DFT results

Within r2SCAN+rVV10, the band of the rock of SiH2 bonded to Ge and Si (mixed with the motion of the slab's own bonds; one mode per cell) at the reacting site before the step SiH2* → SiH* + H* (bridging neighbouring atoms of two dimers in one row (Si and Ge)) on otherwise clean Si(001)-2×1 (2.4 nm² cell) (remark: not checked against measurements; this method's intensities are noisy on Si and Ge, and weak ones by twofold or more) is found to have an integrated IR absorption intensity per cell, polarised along the surface normal of 0.7 km/mol. Within rev-vdW-DF2, the band of the Si-O stretch of OH bonded to Si (mixed with the bend of OH bonded to Si; motion of the slab's own bonds; 4 modes per cell) at the reacting site before the step O-H* + Hf(NEtMe)4 → O-Hf(NEtMe)3* + HNEtMe on SiO2(101) (α-cristobalite, 4.9 single silanols/nm²) (1.6 nm² cell) (remark: not checked against measurements) is found to have an integrated IR absorption intensity per cell, polarised along the surface normal of 320 km/mol. The band of the bend of NH bonded to two Si (the lower in wavenumber of 2 such; one mode per cell) at the reacting site before the step N-H* + Hf(NEtMe)4 → N-Hf(NEtMe)3* + HNEtMe on β-Si3N4(0001) with 6.0 NH2/nm² and 6.0 NH/nm² (1.5 nm² cell) was studied in rev-vdW-DF2 (remark: not checked against measurements), where its integrated IR absorption intensity per cell, polarised along the surface normal equals 1.9 km/mol. Within rev-vdW-DF2, the band of the O-H stretch of OH bonded to two Al (the lower in wavenumber of 2 such; 4 modes per cell) at the reacting site before the step O-H* + MoOCl4 → O-MoOCl3* + HCl on hydroxylated α-Al2O3(0001) with a bridging OH density of 15.3 nm⁻² (1.4 nm² cell) (remark: not checked against measurements) is found to have an integrated IR absorption intensity per cell, polarised along the surface normal of 27 km/mol. The band of the bend of GeH bonded to three Ge (4 modes per cell) at the reacting site after the step Ge-H* + MoO2Cl2 → Ge-MoO2Cl* + HCl on hydrogen-terminated germanium (100)-(2×1) with one hydrogen atom at each end of every dimer (1.3 nm² cell) was studied in PBEsol (remark: not checked against measurements; the product may have lower forms; rough, from few k-points), where its absolute IR intensity A per cell (E ∥ surface, both directions summed) equals 2100 km/mol.